We ran hybrid DFT (HSE06) on a Ge substitutional on C (next to 3 Mo and 3 Zr) in zirconium titanium molybdenum carbide Zr2TiMoC4 (R3m) (1 in 16) (remark: doubtful: the cell, or its vacuum, may be too small for this result) and found that its substitution energy is 1.69 eV.

When the Ta-Ir compound TaIr (Pmma) is calculated with LAK, the N(E) within ~0.4 eV of E_F is 0.706 states/eV per atom.

We ran v2-sregTM on a (010) slab of strontium tungsten oxide SrW2O6 (C2/m) (8.8 Å film) and found that its calculated bandgap is 1.81 eV.

We ran hybrid DFT (HSE06) on Hf3Si (Pm-3m) and found that its N(E) within ~0.2 eV of E_F is 0.561 states/eV per atom and its mean Fermi velocity ⟨v_F⟩ is 4.889 10⁵ m/s.

When a sheet of GaSe2 (P-1) (1 layer) is calculated with r²SCAN+D3(BJ), the m_h* (harmonic average over directions) is 1.808 mₑ.

We ran DFT-PBEsol on a Ti substitutional on Mn (site 1 of 2) in Mn-Fe-Co-Ni compound Mn3FeCo2Ni10 (Fmmm) (1 in 6) and found that its N(E) within ~0.4 eV of E_F is 1.039 states/eV per atom, its spin polarization near the Fermi level is 0.84 %, its total spin moment per cell is 35 μB and its max. atomic spin moment m_s is 3.044 μB.

We ran r²SCAN0 on ZrSnS3Se (Imm2) and found that its calculated largest gap near E_F is 1.557 eV and its calculated energy separation between the highest filled and lowest empty states is 1.557 eV.

We ran hybrid DFT (HSE06) on AuInSSe (Cm) and found that its calculated bandgap is 0.00 eV.

We ran DFT (LDA) on an As substitutional on Se (site 2 of 3) in ordered InSe0.5S0.5 (P3m1) (1 in 9) (remark: doubtful) and found that its total spin moment per cell is 0.121 μB and its max. atomic spin moment m_s is 0.026 μB.

When a neutral H-site vacancy (2-fold site) in rubidium chromium hydride Rb2CrH5 (P4/mmm) (32-atom cell, from the pure elements) is calculated with DFT-PBEsol (remark: not the ground state), the formation energy E_f is 0.91 eV.

We ran hybrid DFT (HSE06) on the cesium rubidium sodium arsenide Cs2RbNa15As6 (P31m) and found that its median of the energy distribution of optical transitions is 3.153 eV.

We ran DFT (r2SCAN) on the calcium nickel silicide CaNiSi2 (Cmcm) and found that its atomic volume is 16.7 A^3/atom.

We ran PBEsol+U on a (010) slab of nickel vanadium oxide NiV2O6 (Amm2) (10.7 Å film) (remark: doubtful: it includes the strain energy of another functional's geometry) and found that its surface energy σ is 0.57 J m⁻².

When Sn2GeTe2Se2 (C2/m) is calculated with DFT (r2SCAN), the atomic volume is 28.3 A^3/atom.

We ran DFT-PBEsol on a (001) film of Co-Ag-Cu compound Co2Ag2Cu (about 11 Å thick (on the ordered crystal's own axes), with Ru for the outermost Ag) and found that its N(E) within ~0.2 eV of E_F is 1.308 states/eV per atom, its spin polarization near the Fermi level is -20.90 % and its max. atomic spin moment m_s is 1.735 μB.

When neutral O in an interstitial position in La-Zn-Sn compound La3Zn2Sn2 (Immm) (35-atom cell) is calculated with AM05, the N(E) within ~0.4 eV of E_F is 0.808 states/eV per atom.

When a Ca substitutional on Ba in barium lanthanum telluride BaLaTe2 (R3m) (1 in 7) is calculated with DFT-PBEsol, the N(E) within ~0.4 eV of E_F is 0.553 states/eV per atom.

We ran PET-MAD-S 1.6 (machine-learned potential) on a neutral Bi-on-Zr antisite in ZrPd6Bi (P4/mmm) (32-atom cell, from the pure elements) and found that its formation energy E_f is 2.56 eV.

We ran hybrid DFT (HSE06) on SrBi2O4 (C2/m) and found that its calculated largest gap near E_F is 3.721 eV and its calculated energy separation between the highest filled and lowest empty states is 3.721 eV.

We ran PET-MAD-S 1.6 (machine-learned potential) on the Ca-Pt-Ga-Sn compound Ca3PtGa3Sn2 (P-62m) and found that its K_0 is 58 GPa.

When ordered LaCoGe0.5Si0.5 (P4mm) is calculated with hybrid DFT (HSE06) (remark: doubtful: it relaxed to a cell whose proportions differ from the given one's by over 8%), the net magnetic moment μ is 0.62 μ_B/atom.

When a (110) slab of Cu-Zn compound Cu4Zn5 (I4/mmm) (11.2 Å film) is calculated with DFT (r2SCAN) (remark: doubtful), the N(E) within ~0.2 eV of E_F is 0.240 states/eV per atom.

We ran hybrid DFT (HSE06) on a (100) slab of calcium ruthenium germanide CaRu4Ge6 (I-42m) (9.7 Å film) and found that its calculated bandgap is 0.00 eV.

When the titanium gold carbide Ti2Au2C (R-3m) is calculated with DFT-PBEsol, the N(E) within ~0.2 eV of E_F is 0.469 states/eV per atom, the G_VRH is 66.81 GPa, the Young's modulus (Voigt–Reuss–Hill average) is 177.1 GPa, the elastic constant C11 is 251.3 GPa, the elastic constant C12 is 114.2 GPa and the elastic constant C13 is 126.0 GPa.

We ran PET-OMat-S (machine-learned potential) on L12 Pt3Pb and found that its K_0 is 173 GPa.

We ran DFT (r2SCAN) on a C substitutional on Ni in Ni2SiO4 spinel (1 in 16) and found that its unit-cell edge length a is 8.069 angstrom, its avg. dopant–NN distance (6 neighbors) is 2.127 angstrom and its per-atom volume change ΔV/V_0 is 0.984 %.

When a (010) slab of MgZn2Se2Te (Cm) (4.2 Å film) is calculated with DFT-PBEsol, the IP is 5.81 eV.

When a (100) slab of PbFCl-type YOCl (9.7 Å film) is calculated with DFT (LDA), the electron affinity χ is 2.02 eV.

We ran DFT (r2SCAN) on a Pb substitutional on Co in copper cobalt gallium oxide CuCoGaO4 (Imma) (1 in 4) (remark: not the ground state) and found that its unit-cell edge length a is 5.843 angstrom, its lattice constant b is 5.918 angstrom, its c is 8.614 angstrom, its avg. dopant–NN distance (4 neighbors) is 2.128 angstrom and its per-atom volume change ΔV/V_0 is 4.704 %.

We ran DFT (r2SCAN) on the (110) surface of ZrFeRhGa (F-43m) (6.5 Å film) and found that its WF is 4.32 eV.

When a (100) slab of In2GaAsSb2 (I-4m2) (8.8 Å film) is calculated with MACE-MPA-0 (machine-learned potential), the surface energy σ is 0.41 J m⁻².

When ordered Nb3Se0.25S0.75 (Fm-3) is calculated with hybrid DFT (HSE06), the N(E) within ~0.4 eV of E_F is 0.447 states/eV per atom.